DFT results

DFT (r2SCAN) gives a B-on-C substitution next to a S-on-C substitution (B(C)–S(C)) in 4H-CSi [P63mc] (4H polytype, charge +1, Cs symmetry, atom: the defect's B, with 4 Si as neighbours) a single-atom (Einstein) wavenumber (stiffest axis, with all other atoms held) of 864 cm-1, a single-atom (Einstein) wavenumber (middle axis, with all other atoms held) of 817 cm-1 and a single-atom (Einstein) wavenumber (softest axis, with all other atoms held) of 769 cm-1.
RPBE at r2SCAN's lattice predicts that a Sc-on-Al substitution next to a Si-on-Al substitution (Sc(Al)–Si(Al)) in wurtzite AlN [P63mc] (charge +1, C1 symmetry, atom: the defect's Si, with 4 N as neighbours) has a single-atom (Einstein) wavenumber (stiffest axis, with all other atoms held) of 565 cm-1.
DFT (r2SCAN) predicts that an Al-on-La substitution next to a N-on-O substitution (Al(La)–N(O)) in hexagonal La2O3 (charge -1, at a 4-fold site of O, C1 but nearly Cs symmetry, atom: the defect's Al, with 3 O, 1 N and 1 La as neighbours) has a single-atom (Einstein) wavenumber (stiffest axis, with all other atoms held) of 490 cm-1, a single-atom (Einstein) wavenumber (middle axis, with all other atoms held) of 471 cm-1 and a single-atom (Einstein) wavenumber (softest axis, with all other atoms held) of 426 cm-1.
DFT (r2SCAN) predicts that a N-on-O substitution next to H at an interstitial site (N(O)–H(i)) in magnesium oxide (MgO) [Fm-3m] (charge +1, Cs but nearly C3v symmetry, atom: the defect's H, with 1 N and 3 Mg as neighbours) has a single-atom (Einstein) wavenumber (stiffest axis, with all other atoms held) of 3197 cm-1, a single-atom (Einstein) wavenumber (middle axis, with all other atoms held) of 1145 cm-1 and a single-atom (Einstein) wavenumber (softest axis, with all other atoms held) of 946 cm-1.
DFT (r2SCAN) gives Hf on Zr's site next to Si on Zr's site in monoclinic ZrO2 [P21/c] (charge 0, C1 symmetry, atom: the defect's Si, with 4 O as neighbours) (remark: the structure may be metastable in r2SCAN) a single-atom (Einstein) wavenumber (stiffest axis, with all other atoms held) of 634 cm-1, a single-atom (Einstein) wavenumber (middle axis, with all other atoms held) of 618 cm-1 and a single-atom (Einstein) wavenumber (softest axis, with all other atoms held) of 513 cm-1.
DFT (r2SCAN) predicts that an Al-on-Y substitution next to a Si-on-Y substitution (Al(Y)–Si(Y)) in bixbyite O3Y2 (charge +1, C1 symmetry, atom: the defect's Si, with 4 O as neighbours) has a single-atom (Einstein) wavenumber (stiffest axis, with all other atoms held) of 626 cm-1, a single-atom (Einstein) wavenumber (middle axis, with all other atoms held) of 572 cm-1 and a single-atom (Einstein) wavenumber (softest axis, with all other atoms held) of 561 cm-1.
RPBE at r2SCAN's lattice predicts that substitutional S next to substitutional Te (S(Si)–Te(Si)) in c-Si (charge 0, C3v symmetry, atom: the defect's S, with 3 Si as neighbours) has a single-atom (Einstein) wavenumber (stiffest axis, with all other atoms held, 64-site cell, one k-point) of 266 cm-1.
DFT (r2SCAN) gives a Zn monovacancy next to H at an interstitial site (V(Zn)–H(i)) in zinc-blende SeZn [F-43m] (charge -1, C3v symmetry, atom: the defect's H, with 1 Se as neighbours) a single-atom (Einstein) wavenumber (stiffest axis, with all other atoms held) of 2251 cm-1, a single-atom (Einstein) wavenumber (middle axis, with all other atoms held) of 480 cm-1 and a single-atom (Einstein) wavenumber (softest axis, with all other atoms held) of 479 cm-1.
DFT (r2SCAN) gives a Ti-on-Hf substitution next to H at an interstitial site (Ti(Hf)–H(i)) in hafnium zirconium oxide (HfZrO4) [Pc] (polar orthorhombic phase, Hf and Zr in alternate (001) planes, charge -3, C1 symmetry, atom: the defect's H, with 1 Zr, 1 Hf and 5 O as neighbours) a single-atom (Einstein) wavenumber (stiffest axis, with all other atoms held) of 1533 cm-1, a single-atom (Einstein) wavenumber (middle axis, with all other atoms held) of 1356 cm-1 and a single-atom (Einstein) wavenumber (softest axis, with all other atoms held) of 1027 cm-1.